First-principles data

compound; space group; functional; volume [Å³/atom]
Al2Pd8Ti; No. 71; r2SCAN meta-GGA; 15.0